First-principles data

Formula, Symmetry, Case, Functional, Result, expt.
In3BP4, Amm2, on the lattice of Ga3BP4, SCAN, theoretical smallest direct gap 0.448 eV, -
8H-zinc(II) sulfide, P63mc, -, DSH, theoretical smallest direct gap 3.827 eV, band gap = 3.83 eV (8H)
Ca2Y3LuO8, Cm, -, HSE06, theoretical smallest direct gap 4.835 eV, -
KAgC2N2, R-3m, -1% uniaxial strain along [1-100], HSE06, theoretical smallest direct gap 4.753 eV, -
OsO4, I-42m, at 2 GPa, rev-vdW-DF2, theoretical smallest direct gap 3.079 eV, -
K3Na2AuO2Te, P-4m2, "(001) biaxial strain, ε = +2%", HSE06, "theoretical smallest direct gap 2.838 eV; hole mass (harmonic mean over directions) 1.208 m_e; energy relative to the unstrained cell 3.319 meV/atom; mean in-plane stress, positive in tension 0.946 GPa", -
AlSe2, P1, -, WC, theoretical smallest direct gap 1.062 eV, -
C20H16, P-1, at 1.5 GPa, HISS, theoretical smallest direct gap 3.978 eV; hole mass (harmonic mean over directions) 2.306 m_e, -
NaBrF2, R-3m, -, PBE0, theoretical smallest direct gap 4.027 eV, -
ScGaB2O6, R-3, at the lattice parameters of LuScB2O6, PBEsol, theoretical smallest direct gap 3.901 eV, -
InAl3AsPSb2, I212121, at the lattice parameters of InGa3AsPSb2, PBEsol, theoretical smallest direct gap 0.989 eV, -
elemental fluorine (F), I4/m, -, r2SCAN+D3(BJ), theoretical smallest direct gap 3.811 eV, -